compound, symmetry, system, method, remark, result
amorphous SiO2 with 4.1 OH per nm², -, "reaction Mo(CO)6 → Mo(CO)5* + CO at a full inhibitor layer of butanoic acid (bound by nPrCOOH + OH* → C4H7O2* + H2O; 3.4 per nm²), less one molecule per cell,, 1.45 nm² cell", r2SCAN+rVV10, one patch of a glass that a learned potential made; the slab has a lower form, reacting Mo-O distance at the transition state 2.70 Å; reacting Mo-C distance at the transition state 2.76 Å
ZnO (P63mc) at a doping level of 1.2×10²¹ cm⁻³ (2.78% substitution of Zn by Ga), -, "neutral dopants in a periodic supercell, undoped r2SCAN lattice parameters, without SOC", TASK on r2SCAN geometries, the same calculation in HSE06 missed its lab check, calculated change in the band gap (undoped host with as many electrons in jellium) -0.068 eV; rise of the absorption edge (undoped host with as many electrons in jellium) 1.225 eV; optical effective mass (undoped host with as many electrons in jellium) 0.458 m_e; unscreened plasma energy (undoped host with as many electrons in jellium) 1.88 eV
Σ11 (554)/(-1-18)[1-10] asymmetric tilt grain boundary in bcc Mo, -, -, r²SCAN, this method missed its lab check, grain boundary energy 2.152 J/m²; excess volume per area 0.28 Å
pair of neutral Re and Au atoms in vacuum, -, "lowest-lying state found, measured from the free-atom dissociation limit", scalar-relativistic LDA, "not checked against measurements; lacks spin-orbit coupling, which matters here", interaction energy (1.8 Å apart) 5.147 eV; interaction energy (2 Å apart) -0.181 eV; interaction energy (2.2 Å apart) -2.105 eV; interaction energy (2.4 Å apart) -2.701 eV
"hydroxylated m-HfO₂(-111) (2.3 terminal OH nm⁻², 2.3 bridging OH nm⁻²)", -, "reaction O-H* + O-Hf(OH)3* → (O)2Hf(OH)2* + H2O (condensation; following O-H* + HfCl4 → O-HfCl3* + HCl and then O-HfCl3* + H2O → O-HfCl2(OH)* + HCl and then O-HfCl2(OH)* + H2O → O-HfCl(OH)2* + HCl and then O-HfCl(OH)2* + H2O → O-Hf(OH)3* + HCl; the grafted Hf is bonded to two O and one OH of the surface), cell cross-section 1.31 nm² parallel to the surface", r2SCAN+rVV10, -, Bader charge of the reacting H atom at the transition state 0.62 e
CHCHO* → C₂H₂* + O* on Pt(111), -, -, rev-vdW-DF2, -, C-O distance in the transition state (breaking bond) 2.12 Å; magnitude of the transition state's imaginary frequency (rigid slab) 337 cm-1; net Bader charge on the adsorbate in the transition state -0.61 e; zero-point correction to the forward barrier -0.09 eV
the Σ11 (332)[1-10] symmetric tilt grain boundary in fcc Ag, -, -, r²SCAN, -, "radius of the largest interstitial hole, to the nearest nucleus 2.32 Å"
gas-phase reaction SnF4(NMe3) → SnF4 + NMe3, -, -, a collision-limit estimate on ωB97M(2)//PBE0-D3(BJ), not checked against measurements, log10 of an upper bound on the high-pressure rate constant in s⁻¹ (200 °C) 2.9; log10 of an upper bound on the high-pressure rate constant in s⁻¹ (300 °C) 5.6; log10 of an upper bound on the high-pressure rate constant in s⁻¹ (400 °C) 7.5
scandium trialuminide, "Pm-3m, no. 221", "free-standing (111) slab, 1.89 nm thick,, 8 atomic layers thick, top surface covered by an ordered oxygen overlayer at 3.5 atoms nm⁻², T = 300 K, current ∥ [1-21]", PBEsol on rescaled r2SCAN geometries, not checked against measurements, ballistic conductance per width 8.23 G₀/nm; ballistic conductance per cross-sectional area 0.339 ×10¹⁵ S/m²; ratio to the bulk's ballistic conductance per area 0.598; ratio to the bulk's conductivity (at the same constant relaxation time) 0.330; ratio to the clean film's ballistic conductance (along the same crystal direction) 0.913
the gas-phase dissociation Si2HCl5 → SiHCl2SiCl2 + Cl, -, parent molecule: pentachlorodisilane, CCSD(T)//ωB97X-D3(BJ), not checked against measurements, bond dissociation energy at 0 K 4.59 eV
"H transfer to the surface, AlH₃(N(CH₃)₃)* → AlH₂(N(CH₃)₃)* + H*, on W(110)", -, -, r2SCAN+rVV10//rev-vdW-DF2, this method puts whole depositions too far uphill, reaction energy (each species adsorbed separately) -0.17 eV
"AlN(0001) fully covered by NH₂ and NH₃ in a 3:1 ratio, one per top Al site", -, "reaction N-H* + Hf(MeCp)2Me2 → N-Hf(MeCp)2Me* + CH4 (with that N pulled off the surface in the product's settled form, so that the unit has no bond to the surface; Hf(MeCp)2Me2 = dimethylbis(methylcyclopentadienyl)hafnium), cell footprint 1.00 nm²", ωB97M-V//r2SCAN+rVV10, r2SCAN+rVV10 missed its lab check on barriers; the polar slab has an unscreened field; the saddle covers only part of the step, activation barrier (from the adsorbed state) 2.32 eV; transition-state energy (relative to the separated reactants) 1.49 eV
gaseous CuF2, -, name: copper difluoride, PBE0-D3(BJ)//ωB97X-D3(BJ), not checked against measurements, vertical electron affinity 3.14 eV; adiabatic electron affinity 3.20 eV; anion vertical detachment energy 3.42 eV
adsorbate-free Si(001)-(2x1), -, "band of the antisymmetric Si-Cl stretch of Cl bonded to Si (one mode per cell) at the reacting site after the step SiH2Cl2(g) → SiHCl2* + H* (at the two atoms of one dimer (bare Si and bare C)), cell covering 2.4 square nanometres", GGA-PBEsol, not checked against measurements; the product may have lower forms, "infrared intensity (per cell, field normal to the surface) 0.0 km/mol"
gaseous SiF(OH)3⁺, -, "doublet, cation of: fluorotrihydroxysilane", ωB97X-D3(BJ), -, lowest Hirshfeld spin population on one hydroxo ligand 0.00; highest Hirshfeld spin population on one hydroxo ligand 0.49
the gas-phase reaction Fe(C6H6)(cod) → Fe(cod) + C6H6, -, "cod: 1,5-cyclooctadiene", ωB97M-V//PBE0-D3(BJ), "not checked against measurements; unsure, as CCSD(T) disagrees; spin-contaminated; a ground state's spin is unsure", bond dissociation enthalpy at 298 K 170.0 kJ/mol; Gibbs energy of reaction at 298 K and 1 bar 110 kJ/mol; Gibbs energy of reaction at 500 K and 1 bar 68 kJ/mol; Gibbs energy of reaction at 700 K and 1 bar 27 kJ/mol